Crystal, Space group, Theory, Bulk modulus K [GPa]
Y2FeCrO6, P2_1/c, r²SCAN+U, 200